{"compound": "InGaZnO₄ with an amorphous structure", "system": "O atom (neighbours Zn at 2.07 Å (which has 4 O), In at 2.10 Å (5 O), In at 2.18 Å (5 O), In at 2.32 Å (4 O); 2.56 Å from the defect) at an O vacancy (charge +1; the missing O was bonded to 2 In, 1 Ga and 1 Zn; nearest metals Zn at 2.2 Å, In at 2.3 Å, In at 2.3 Å, Ga at 2.5 Å and Zn at 3.3 Å)", "method": "DFT-r2SCAN", "remark": "a learned potential made the glass; the structure isn't a minimum in HSE06; it may ionize in a larger cell; this form is never the stable one in HSE06", "s-orbital spin population in the atom's PAW sphere [electrons]": 0.010, "spin-up minus spin-down p occupancy of the atom's PAW sphere [electrons]": 0.052}
{"compound": "amorphous In-Ga-Zn-O (In:Ga:Zn = 5:1:3)", "system": "O atom (bonded to 2 In and 2 Zn; 2.79 Å from the defect) at an O vacancy (charge 0; the missing O was bonded to 4 In; nearest metals In at 1.8 Å, In at 2.2 Å, In at 2.3 Å, In at 2.5 Å and In at 3.7 Å)", "method": "HSE06 on r2SCAN geometries", "remark": "such values missed their lab check; a learned potential made the glass", "¹⁷O quadrupolar coupling constant C_Q [MHz]": -3.20}
{"compound": "non-polar orthorhombic (Pbcn) HfO2 with La on 3.12% of the cation sites and Nb on 3.12% of the cation sites", "system": "stress-free, one quasi-random Hf30LaNbO64 cell", "method": "r2SCAN+rVV10", "effective number of nearest neighbors of O": 2.9, "average bond length of O [Å]": 2.080}
{"compound": "H interstitial in amorphous In-Sn-Zn-O (In:Sn:Zn = 3:1:2)", "system": "145-atom sample no. 1", "method": "DD-PBE0", "remark": "a learned potential made the glass; not checked against measurements", "E_CBM − ε(+1/-1) for the lowest-energy site at each q (hydride only at q = -1) [eV]": -0.93, "thermodynamic (+1/-1) level measured downwards from the conduction band minimum, with the site optimized separately for each charge state [eV]": -0.35}
{"compound": "acetic acid adsorbed on amorphous Al2O3 with 7.2 F per nm²", "system": "coverage 0.90 per nm², intact", "method": "rev-vdW-DF2//r2SCAN+rVV10", "remark": "not checked against measurements; one small patch, and a learned potential made the glass; the surface is metastable, as it has a lower form", "adsorbate binding energy Eb (more negative = stronger binding) [eV]": -1.69}
{"compound": "freestanding anatase (I41/amd) TiO₂ (112) slab with 6 cation layers", "system": "at +2% biaxial strain, bare", "method": "r2SCAN+rVV10", "remark": "the same calculation in HSE06 missed its lab check; the k-mesh can miss a band edge", "IP (bulk VBM, average of both sides) [eV]": 8.15}
{"compound": "amorphous In-Ga-Zn-O (In:Ga:Zn = 4:2:3)", "system": "O atom (bonded to 2 In and 2 Zn; 3.93 Å from the defect) at interstitial H (charge -1; as a hydroxyl; nearest metals Ga at 2.2 Å, Zn at 2.2 Å, Ga at 2.5 Å, Zn at 2.6 Å and In at 3.1 Å)", "method": "DFT-r2SCAN", "remark": "such values missed their lab check; a learned potential made the glass; metals trap two of the electrons, and in HSE06 such forms are almost never as stable as charge +1; includes a lasting rearrangement of the glass", "¹⁷O quadrupolar coupling constant C_Q [MHz]": 2.77, "EFG asymmetry parameter η": 0.83}
{"compound": "gas-phase reaction Bi(SMe)3 → Bi(SMe)2 + SMe", "method": "PBE0-D3(BJ)", "r(Bi-S), leaving ligand, reactant geometry [Å]": 2.520, "total WMBO to the leaving ligand": 0.91, "reciprocal of the compliance constant of the bond that breaks [N/m]": 152, "net Bader charge on the leaving group in the reactant [e]": -0.37, "vertical electronic dissociation energy (unrelaxed fragments) [kJ/mol]": 249}
{"compound": "clean molybdenum (110) surface", "system": "reaction Mo(CO)6 → Mo(CO)5* + CO* at a full inhibitor layer of 1,3-dimethylimidazol-2-ylidene (bound by IMe → C5H7N2* + ½ H2; 2.6 per nm²), 1.54 nm² cell", "method": "optB88-vdW//r2SCAN+rVV10", "remark": "not checked against measurements; an unconfirmed saddle; the inhibitors move aside, over an unknown barrier", "transition-state energy relative to the separated reactants [eV]": 0.91, "activation energy Ea referenced to the adsorbed state [eV]": 1.59, "inhibitor-induced shift in transition-state energy (inhibited minus uninhibited surface, each at its best site) [eV]": 5.22}
{"compound": "HfZrO₄ (hafnium zirconate)", "space_group": "Pc", "system": "complex formed by Hf-site Mg and interstitial H (Mg_Hf–Hᵢ), polar orthorhombic phase, Hf and Zr in alternate (001) planes, charge -1, C1 symmetry, atom: the defect's H, with 1 O and 1 Zr as neighbours", "method": "DFT-r2SCAN", "on-site IFC along the stiffest principal axis (rest of the lattice fixed) [eV/Å²]": 46.3, "intermediate principal value of the onsite force-constant tensor Φii (all other atoms clamped) [eV/Å²]": 2.81, "smallest eigenvalue of the on-site force-constant matrix with all other atoms held fixed [eV/Å²]": 1.65, "decrease in harmonic zero-point energy on replacing hydrogen with deuterium [meV]": 89}
{"compound": "amorphous In-Ga-Zn-O (In:Ga:Zn = 1:3:6)", "system": "O atom (bonded to 2 Ga and 2 Zn; to 2 Ga and 1 Zn without the defect; 2.48 Å from the defect) at interstitial H (charge -1; as H on metal; nearest metals Ga at 1.7 Å, Zn at 1.8 Å, Ga at 2.2 Å, Ga at 2.6 Å and In at 3.5 Å)", "method": "LAK on r2SCAN geometries", "remark": "such values missed their lab check; a learned potential made the glass; usually not the lowest form at this charge", "¹⁷O quadrupolar coupling constant C_Q [MHz]": 2.54}
{"compound": "NiSi (nickel monosilicide)", "space_group": "Pnma", "system": "freestanding 1.28 nm thick membrane with (100) surface orientation, made, 20 atomic layers, both faces Si-terminated and cut 0.87 Å above the next Ni layer", "method": "RPBE on rescaled r2SCAN geometries", "remark": "not checked against measurements", "formation energy per atom relative to the parent bulk crystal at 0 K [eV/atom]": 0.226, "(E − E_bulk)/A at 0 K (A the nominal surface area) [J/m²]": 1.89}
{"compound": "gaseous W(CO)(N2)", "system": "name: carbonyl(dinitrogen)tungsten", "method": "PBE0-D3(BJ)//ωB97X-D3(BJ)", "remark": "a ground state's spin is unsure", "ΔE_elec(triplet − quintet) [eV]": 0.09}
{"compound": "H_O in a-InGaO (In:Ga = 1:1)", "system": "mean over 7 sites with 1 In + 2 Ga around the site", "method": "DFT-HSE06", "remark": "a learned potential made the glass; not checked against measurements", "ΔEr per H, empty vacancy (charge 0) + H₂(g) → filled vacancy (charge +1), Fermi level at the conduction-band minimum, negative = exothermic [eV]": -0.29}
{"compound": "(In, Ta):Hf₀.₅Zr₀.₅O₂, antipolar orthorhombic Pbca, In/(all cations) = 12.5%, Ta/(all cations) = 12.5%", "system": "stress-free, one quasi-random Hf12Zr12In4Ta4O64 cell", "method": "DFT-r2SCAN", "remark": "not checked against measurements", "theoretical band gap Eg (counting any defect levels) [eV]": 4.1}
{"compound": "Ga-doped wurtzite Al₀.₇₅Sc₀.₂₅N with Ga on 8.33% of cation sites", "system": "(0001) film at -3% biaxial strain, one quasi-random Al32Sc12Ga4N48 cell, lowest unconstrained path found for polarization reversal in 48 formula units", "method": "r2SCAN+rVV10", "remark": "not checked against measurements", "activation barrier for ferroelectric switching [meV per formula unit]": 86.9}
{"compound": "pristine p(2×2)-reconstructed Si(100) with buckled dimers", "system": "C atom (bonded to O and Co; one of 2 alike) of intact adsorbed Co(CO)3(NO), coverage 0.85 per nm²", "method": "HSE06 ΔSCF on r2SCAN+rVV10 geometries", "remark": "not checked against measurements; less sure, as electrons probably drifted into a level that the hole pulls down", "XPS chemical shift of C 1s vs. C bonded to O and Co in the free Co(CO)₃(NO) molecule [eV]": -2.13}
{"compound": "gaseous Ni(CO)⁻", "system": "doublet, anion of: carbonylnickel", "method": "ωB97X-D3(BJ)", "zero-point energy correction [eV]": 0.197}
{"compound": "aqueous conversion of [WO2(H3SiO4)2(H2O)2] (distorted octahedral, singlet, ligand bound by 2 O, protonated at O ×6) to [WO(H3SiO4)2(OH)2(H2O)] (octahedral, singlet, ligand bound by 2 O, protonated at O ×6)", "system": "balanced by liquid water; ligand, in any protonation state: silicate", "method": "LC-ωPBE-D3(BJ)/SMD//B3LYP-D4 with no outer waters", "remark": "not checked against measurements", "ΔG⦵ at 25 °C [kJ/mol]": -0.1}
{"compound": "antipolar Pbca-ZrO₂ with 3.12% of the host cations replaced by manganese and 1.56% of the oxygen sites left vacant to compensate", "system": "stress-free, one quasi-random Zr31MnO63 cell", "method": "DFT-PBEsol", "remark": "not checked against measurements", "energy relative to the polar o-phase (Pca2_1) [meV per formula unit]": -8.1}
{"compound": "amorphous GeO2", "system": "reaction Ge-O + H2 → Ge-H + H-O of one molecule with one Ge-O bond, at one 1.77 Å bond picked for a low transition state, with the attacked Ge bonded to 4 O, and the leaving O to 2 Ge at an angle of 116° to the bond", "method": "PBE0-D3(BJ) on r2SCAN+rVV10 geometries", "remark": "a learned potential made the glass; reducing the cations instead may be far more favourable", "theoretical HOMO–LUMO gap of the transition-state cell at Γ [eV]": 5.70, "theoretical zone-center band gap of the reacted supercell [eV]": 5.79}
{"compound": "gas-phase dissociation ZnCl2(thf) → ZnCl(thf) + Cl", "system": "thf: tetrahydrofuran", "method": "ωB97M-V//ωB97X-D3(BJ)", "remark": "not checked against measurements", "bond dissociation energy at 0 K [eV]": 4.67}
{"compound": "amorphous-phase Al₃O₃N", "system": "reaction Al-N + H2O → Al-OH + H-N of one molecule with one Al-N bond, at one 1.78 Å bond picked as typical, with the attacked Al bonded to 2 O and 2 N, and the leaving N to 4 Al at angles of 94°, 110° and 116° to the bond", "method": "r2SCAN+rVV10", "remark": "not checked against measurements; a learned potential made the glass; other bonds change too; the search is unsure in glasses with a metal", "relative energy ΔE of the reactant complex (free gas + empty glass = 0) [eV]": 0.34}
{"compound": "LaSi₂ (lanthanum disilicide)", "space_group": "I4₁/amd", "system": "La_Si-V_Si pair", "method": "DFT-r2SCAN", "remark": "not checked against measurements; uses lower magnetic states in which it wasn't relaxed", "complex binding energy (Si vacancy and La on Si's site, positive if bound) [eV]": 2.13}
{"compound": "the reaction SiHI2* → SiHI* + I* on Si-terminated Mo3Si(110)", "method": "harmonic transition-state theory on optB88-vdW//rev-vdW-DF2", "remark": "the same calculation in rev-vdW-DF2 missed its lab check on barriers", "decadic logarithm of the forward rate coefficient in s⁻¹ at 200 °C": 10.6, "decadic logarithm of the forward rate coefficient in s⁻¹ at 300 °C": 11.0, "decadic logarithm of the forward rate coefficient in s⁻¹ at 400 °C": 11.3, "log10 of the reverse rate coefficient in s⁻¹ per surface site at 300 °C, for unit coverages of the reacting species": 10.6}
{"compound": "a-Al₂O₃ on a-In₃GaZn₂O₈", "system": "model's 2 O atoms bonded to two Al and one Zn in the amorphous Al2O3 in a stack", "method": "PBEsol on HSE06 geometries", "remark": "atoms' shifts narrowly missed their lab check; one small model of the interface; includes this model's interface dipole", "mean initial-state O 1s BE shift vs. the mean line inside the a-In₃GaZn₂O₈ [eV]": -0.36, "minimum O 1s binding-energy shift in the initial-state approximation, referenced to the mean line inside the amorphous In₃GaZn₂O₈ layer [eV]": -0.63, "O 1s ΔBE_max (initial state, vs. a-In₃GaZn₂O₈ interior mean) [eV]": -0.08}
{"compound": "AlN (wurtzite), Ca content 16.7% and Zr content 16.7% of cation sites", "system": "(0001) film at 0% biaxial strain, one quasi-random Al32Ca8Zr8N48 cell", "method": "r2SCAN+rVV10", "mean Bader charge on Al atoms [e]": 2.48, "mean Bader charge on Ca atoms [e]": 1.43, "mean Bader charge on Zr atoms [e]": 2.27, "mean Bader charge on N atoms [e]": -2.27}
{"compound": "amorphous SiO₂ with a methylated surface, used as a model of SiOCH, having 2.8 Si-CH₃ and 1.4 OH per square nanometer", "system": "pivalic acid adsorbed, 1.45 nm² cell", "method": "r2SCAN+rVV10", "remark": "not checked against measurements; one patch of a glass that a learned potential made; the slab may have a lower form", "E_ads of the molecule (negative = bound) [eV]": -0.90}
{"compound": "bare W(110) substrate", "system": "ordered monolayer of the alcohol C8H18O (R-OH → RO* + ½ H2, R = octyl), 3.54 molecules per nm², 1 per cell", "method": "r2SCAN+rVV10 on rev-vdW-DF2 geometries", "remark": "this kind of calculation missed its lab check; such changes were mostly too negative", "work function shift ΔΦ on coating [eV]": -2.01}
{"compound": "gaseous MoBr2(CO)", "system": "name: dibromo(carbonyl)molybdenum", "method": "ωB97M-V without VV10//ωB97X-D3(BJ)", "remark": "not checked against measurements", "orientationally averaged static electronic polarizability [Å3]": 15.4}
{"compound": "Li2AuGa", "space_group": "F-43m", "system": "r2SCAN structure", "method": "HSE06 + Boltzmann transport with a constant mean free path", "remark": "the same calculation in r2SCAN missed its lab check", "ordinary RH at 295 K (low-field limit, negative if electron-like) [×10⁻¹⁰ m³/C]": 0.555}
{"compound": "InGaZnO4 (R3m) with Lu on 25% of the In sites (3.1×10²¹ cm⁻³)", "system": "crystal with Ga and Zn in separate layers, periodic array of neutral dopants, at the undoped r2SCAN lattice, no spin-orbit coupling", "method": "HSE06 on r2SCAN geometries", "remark": "not checked against measurements", "shift of the valence band maximum on doping, referenced to the host atomic cores [eV]": -0.020, "unfolded spectral weight of the valence band maximum [%]": 99, "Lu character at the top of the valence band [%]": 0.3, "ΔE_CBM (doped minus undoped, host cores aligned) [eV]": 0.266, "band-unfolding weight of the CBM state [%]": 96, "CBM weight on Lu [%]": 2.7}